Simulation summary

r²SCAN+rVV10 + harmonic transition-state theory on rescaled r²SCAN geometries and vibrations predicts that interstitial boron diffusion in rhodium silicide (RhSi) in Pnma (along [010], the slowest diffusion direction) (remark: not checked against measurements) has a log10 diffusivity (m²/s, T = 100 °C) of -27.0, a log10 diffusivity (m²/s, T = 400 °C) of -17.8, a log10 diffusivity (m²/s, T = 800 °C) of -13.5, an apparent activation energy of the diffusion coefficient at 400 °C of 1.53 eV and a log₁₀[D₀/(m² s⁻¹)] at 400 °C of -6.3. PBEsol + harmonic transition-state theory on rescaled r²SCAN geometries and vibrations gives interstitial fluorine diffusion in tantalum carbide (TaC) in Fm3̄m (at the energy minimum F displaces one C atom and sits on its lattice site) (remark: not checked against measurements; one saddle of the network is mostly a move of host atoms, with an assumed prefactor; most of the impurity would be trapped at vacancies, so a measured diffusivity would be lower) a log10 diffusivity (m²/s, T = 100 °C) of -25.8, a log10 diffusivity (m²/s, T = 400 °C) of -17.9, a log10 diffusivity (m²/s, T = 800 °C) of -14.2, an apparent activation energy of the diffusion coefficient at 400 °C of 1.31 eV and a log₁₀[D₀/(m² s⁻¹)] at 400 °C of -8.1. RPBE + harmonic transition-state theory on rescaled r²SCAN geometries and vibrations predicts that an extra H atom in amorphous Ti42Si8N50 (mean over cells, no tunneling) (remark: not checked against measurements; the glass itself settled at a site, which makes this unsure; for H in metallic glasses such barriers are mostly above the measured ones; a learned potential made the glass; may be off by several orders of magnitude) has a base-10 logarithm of the diffusivity in m²/s at 25 °C of -34.5, a base-10 logarithm of the diffusivity in m²/s at 100 °C of -28.8 and a base-10 logarithm of the diffusivity in m²/s at 400 °C of -18.7. r²SCAN+rVV10 + harmonic transition-state theory on rescaled r²SCAN geometries and vibrations predicts that interstitial oxygen diffusion in silver (Ag) in Fm3̄m (remark: the same calculation in r2SCAN missed its lab check on diffusivities) has a log10 diffusivity (m²/s, T = 100 °C) of -13.6, a log10 diffusivity (m²/s, T = 400 °C) of -10.4, a log10 diffusivity (m²/s, T = 800 °C) of -8.9, an apparent activation energy of the diffusion coefficient at 400 °C of 0.54 eV and a log₁₀[D₀/(m² s⁻¹)] at 400 °C of -6.3. r²SCAN+rVV10 + harmonic transition-state theory on rescaled r²SCAN geometries and vibrations gives O migration by the interstitial mechanism in Ni3Si in Pm-3m (remark: not checked against measurements) a log10 diffusivity (m²/s, T = 100 °C) of -18.6, a log10 diffusivity (m²/s, T = 400 °C) of -13.1, a log10 diffusivity (m²/s, T = 800 °C) of -10.5, an apparent activation energy of the diffusion coefficient at 400 °C of 0.92 eV and a log₁₀[D₀/(m² s⁻¹)] at 400 °C of -6.2. RPBE + harmonic transition-state theory on rescaled r²SCAN geometries and vibrations predicts that interstitial hydrogen diffusion in titanium trialuminide (TiAl₃) in I4/mmm (quantum tunneling not included, direction of highest diffusivity, lying in the (001) plane) (remark: not checked against measurements) has a log10 diffusivity (m²/s, T = 100 °C) of -11.8, a log10 diffusivity (m²/s, T = 400 °C) of -9.2, a log10 diffusivity (m²/s, T = 800 °C) of -8.1, an apparent activation energy of the diffusion coefficient at 400 °C of 0.41 eV and a log₁₀[D₀/(m² s⁻¹)] at 400 °C of -6.1. r²SCAN+rVV10 + harmonic transition-state theory on rescaled r²SCAN geometries and vibrations predicts that interstitial argon diffusion in ruthenium aluminide (RuAl) in Pm3̄m (remark: not checked against measurements; the small cell strains the interstitial, raising its energy; the small cell strains the saddle, raising its energy; the barrier differs much at the rougher settings that chose the path; rough, as the barrier is comparable to kT; most of the impurity would be trapped at vacancies, so a measured diffusivity would be lower) has a log10 diffusivity (m²/s, T = 100 °C) of -8.4, a log10 diffusivity (m²/s, T = 400 °C) of -7.9, a log10 diffusivity (m²/s, T = 800 °C) of -7.7, an apparent activation energy of the diffusion coefficient at 400 °C of 0.09 eV and a log₁₀[D₀/(m² s⁻¹)] at 400 °C of -7.3. PBEsol + harmonic transition-state theory on rescaled r²SCAN geometries and vibrations gives an additional C atom in a-W₂N (average over simulation cells, without tunneling correction) (remark: not checked against measurements; the glass itself settled at a site, which makes this unsure; for H in metallic glasses such barriers are mostly above the measured ones; a learned potential made the glass; may be off by several orders of magnitude) a base-10 logarithm of the diffusivity in m²/s at 25 °C of -54.4, a base-10 logarithm of the diffusivity in m²/s at 100 °C of -44.8 and a base-10 logarithm of the diffusivity in m²/s at 400 °C of -27.8. PBEsol + harmonic transition-state theory on rescaled r²SCAN geometries and vibrations predicts that interstitial nitrogen diffusion in vanadium (V) in Im3̄m (remark: the same calculation in r2SCAN missed its lab check on diffusivities; run without spin, though r2SCAN would give the crystal moments) has a log10 diffusivity (m²/s, T = 100 °C) of -27.1, a log10 diffusivity (m²/s, T = 400 °C) of -18.0, a log10 diffusivity (m²/s, T = 800 °C) of -13.7, an apparent activation energy of the diffusion coefficient at 400 °C of 1.52 eV and a log₁₀[D₀/(m² s⁻¹)] at 400 °C of -6.6. r²SCAN + harmonic transition-state theory gives interstitial carbon diffusion in tantalum nitride (TaN) in P6̄m2 (at rest C takes a site of N and pushes that atom out, in the slowest direction, along [001]) (remark: not checked against measurements; a lower path may have been missed; most of the impurity would be trapped at vacancies, so a measured diffusivity would be lower) a log10 diffusivity (m²/s, T = 100 °C) of -49.6, a log10 diffusivity (m²/s, T = 400 °C) of -30.7, a log10 diffusivity (m²/s, T = 800 °C) of -22.0, an apparent activation energy of the diffusion coefficient at 400 °C of 3.14 eV and a log₁₀[D₀/(m² s⁻¹)] at 400 °C of -7.3. r²SCAN+rVV10 + harmonic transition-state theory on rescaled r²SCAN geometries and vibrations gives interstitial bromine diffusion in nickel monoaluminide (NiAl) in Pm3̄m (remark: not checked against measurements; the small cell strains the interstitial, raising its energy; the small cell strains the saddle, raising its energy; most of the impurity would be trapped at vacancies, so a measured diffusivity would be lower) a log10 diffusivity (m²/s, T = 100 °C) of -12.2, a log10 diffusivity (m²/s, T = 400 °C) of -10.0, a log10 diffusivity (m²/s, T = 800 °C) of -8.9, an apparent activation energy of the diffusion coefficient at 400 °C of 0.38 eV and a log₁₀[D₀/(m² s⁻¹)] at 400 °C of -7.2. RPBE + harmonic transition-state theory on rescaled r²SCAN geometries and vibrations predicts that interstitial fluorine diffusion in Ru₂Al₃ in I4/mmm (along [001], the slowest diffusion direction) (remark: not checked against measurements; the barrier differs much at the rougher settings that chose the path; most of the impurity would be trapped at vacancies, so a measured diffusivity would be lower) has a log10 diffusivity (m²/s, T = 100 °C) of -34.7, a log10 diffusivity (m²/s, T = 400 °C) of -22.3, a log10 diffusivity (m²/s, T = 800 °C) of -16.5, an apparent activation energy of the diffusion coefficient at 400 °C of 2.07 eV and a log₁₀[D₀/(m² s⁻¹)] at 400 °C of -6.8. RPBE + harmonic transition-state theory predicts that interstitial hydrogen diffusion in nickel (Ni) in Fm3̄m (ferromagnetic, quantum tunneling neglected) (remark: this method missed its lab check on activation energies) has a log10 diffusivity (m²/s, T = 100 °C) of -12.2, a log10 diffusivity (m²/s, T = 400 °C) of -9.5, a log10 diffusivity (m²/s, T = 800 °C) of -8.4, an apparent activation energy of the diffusion coefficient at 400 °C of 0.43 eV and a log₁₀[D₀/(m² s⁻¹)] at 400 °C of -6.3. RPBE + harmonic transition-state theory on rescaled r²SCAN geometries and vibrations gives interstitial hydrogen diffusion in rhodium aluminide (RhAl) in Pm3̄m (without tunneling correction) (remark: not checked against measurements) a log10 diffusivity (m²/s, T = 100 °C) of -11.5, a log10 diffusivity (m²/s, T = 400 °C) of -9.3, a log10 diffusivity (m²/s, T = 800 °C) of -8.3, an apparent activation energy of the diffusion coefficient at 400 °C of 0.36 eV and a log₁₀[D₀/(m² s⁻¹)] at 400 °C of -6.6. r²SCAN + harmonic transition-state theory predicts that interstitial fluorine diffusion in OsAl in Pm3̄m (remark: not checked against measurements; most of the impurity would be trapped at vacancies, so a measured diffusivity would be lower) has a log10 diffusivity (m²/s, T = 100 °C) of -13.1, a log10 diffusivity (m²/s, T = 400 °C) of -10.4, a log10 diffusivity (m²/s, T = 800 °C) of -9.2, an apparent activation energy of the diffusion coefficient at 400 °C of 0.44 eV and a log₁₀[D₀/(m² s⁻¹)] at 400 °C of -7.1. PBEsol + harmonic transition-state theory on rescaled RPBE geometries and vibrations gives interstitial nitrogen diffusion in cobalt (Co) in Fm3̄m (ferromagnetic phase) (remark: the same calculation in RPBE missed its lab check on diffusivities) a log10 diffusivity (m²/s, T = 100 °C) of -29.1, a log10 diffusivity (m²/s, T = 400 °C) of -18.9, a log10 diffusivity (m²/s, T = 800 °C) of -14.2, an apparent activation energy of the diffusion coefficient at 400 °C of 1.69 eV and a log₁₀[D₀/(m² s⁻¹)] at 400 °C of -6.2. PBEsol + harmonic transition-state theory on rescaled r²SCAN geometries and vibrations predicts that H migration by the interstitial mechanism in Pd2Si in P-62m (no tunneling, in the fastest direction, within the (001) plane) (remark: not checked against measurements) has a log10 diffusivity (m²/s, T = 100 °C) of -8.9, a log10 diffusivity (m²/s, T = 400 °C) of -8.1, a log10 diffusivity (m²/s, T = 800 °C) of -7.8, an apparent activation energy of the diffusion coefficient at 400 °C of 0.13 eV and a log₁₀[D₀/(m² s⁻¹)] at 400 °C of -7.2. r²SCAN+rVV10 + harmonic transition-state theory on rescaled r²SCAN geometries and vibrations gives interstitial oxygen diffusion in trinickel aluminide (Ni₃Al) in Pm3̄m (remark: not checked against measurements; run without spin, though r2SCAN would give the crystal moments) a log10 diffusivity (m²/s, T = 100 °C) of -18.6, a log10 diffusivity (m²/s, T = 400 °C) of -13.2, a log10 diffusivity (m²/s, T = 800 °C) of -10.6, an apparent activation energy of the diffusion coefficient at 400 °C of 0.90 eV and a log₁₀[D₀/(m² s⁻¹)] at 400 °C of -6.4. RPBE + harmonic transition-state theory on rescaled r²SCAN geometries and vibrations gives an extra F atom in amorphous W2N (mean over cells, no tunneling) (remark: not checked against measurements; the glass itself settled at a site, which makes this unsure; a most stable site has a host atom moved to another place, and a lower one may have been missed; a cell of the glass isn't fully settled; leaves out a cell with no converged saddle; for H in metallic glasses such barriers are mostly above the measured ones; a learned potential made the glass; may be off by several orders of magnitude) a base-10 logarithm of the diffusivity in m²/s at 25 °C of -51.5, a base-10 logarithm of the diffusivity in m²/s at 100 °C of -42.5 and a base-10 logarithm of the diffusivity in m²/s at 400 °C of -26.6. RPBE + harmonic transition-state theory on rescaled r²SCAN geometries and vibrations predicts that N migration by the interstitial mechanism in Ru in P63/mmc (in the fastest direction, along [001]) (remark: the same calculation in r2SCAN missed its lab check on diffusivities) has a log10 diffusivity (m²/s, T = 100 °C) of -18.8, a log10 diffusivity (m²/s, T = 400 °C) of -13.3, a log10 diffusivity (m²/s, T = 800 °C) of -10.8, an apparent activation energy of the diffusion coefficient at 400 °C of 0.91 eV and a log₁₀[D₀/(m² s⁻¹)] at 400 °C of -6.5. r²SCAN + harmonic transition-state theory predicts that interstitial fluorine diffusion in iridium oxide (IrO₂) in P4₂/mnm (fastest direction: [001]) (remark: not checked against measurements; most of the impurity would be trapped at vacancies, so a measured diffusivity would be lower) has a log10 diffusivity (m²/s, T = 100 °C) of -11.1, a log10 diffusivity (m²/s, T = 400 °C) of -8.9, a log10 diffusivity (m²/s, T = 800 °C) of -7.9, an apparent activation energy of the diffusion coefficient at 400 °C of 0.37 eV and a log₁₀[D₀/(m² s⁻¹)] at 400 °C of -6.2. PBEsol + harmonic transition-state theory on rescaled r²SCAN geometries and vibrations predicts that interstitial argon diffusion in molybdenum (Mo) in Im3̄m (remark: not checked against measurements; most of the impurity would be trapped at vacancies, so a measured diffusivity would be lower) has a log10 diffusivity (m²/s, T = 100 °C) of -9.3, a log10 diffusivity (m²/s, T = 400 °C) of -8.3, a log10 diffusivity (m²/s, T = 800 °C) of -7.9, an apparent activation energy of the diffusion coefficient at 400 °C of 0.16 eV and a log₁₀[D₀/(m² s⁻¹)] at 400 °C of -7.2. RPBE + harmonic transition-state theory on rescaled r²SCAN geometries and vibrations gives F migration by the interstitial mechanism in NbAl3 in I4/mmm (in the fastest direction, within the (001) plane) (remark: not checked against measurements; a lower path may have been missed; the barrier differs much at the rougher settings that chose the path) a log10 diffusivity (m²/s, T = 100 °C) of -10.9, a log10 diffusivity (m²/s, T = 400 °C) of -9.0, a log10 diffusivity (m²/s, T = 800 °C) of -8.1, an apparent activation energy of the diffusion coefficient at 400 °C of 0.32 eV and a log₁₀[D₀/(m² s⁻¹)] at 400 °C of -6.6. PBEsol + harmonic transition-state theory on rescaled r²SCAN geometries and vibrations predicts that F migration by the interstitial mechanism in Rh in Fm-3m (remark: not checked against measurements; most of the impurity would be trapped at vacancies, so a measured diffusivity would be lower) has a log10 diffusivity (m²/s, T = 100 °C) of -19.9, a log10 diffusivity (m²/s, T = 400 °C) of -14.1, a log10 diffusivity (m²/s, T = 800 °C) of -11.3, an apparent activation energy of the diffusion coefficient at 400 °C of 0.97 eV and a log₁₀[D₀/(m² s⁻¹)] at 400 °C of -6.8.